{"compound": "an O vacancy with added F near the interface of amorphous Al2O3 on amorphous InGaZnO4", "system": "1.5 Å into the amorphous InGaZnO4 from interface 1", "method": "HSE06", "remark": "one site in one model; a nearby site is lower; a lower state of another sort isn't counted; a lower structure may be missing; not checked against measurements", "F binding energy relative to interstitial F 6.3 Å into a-InGaZnO4, positive if bound, EF at the VBM of a-InGaZnO4 [eV]": 2.09}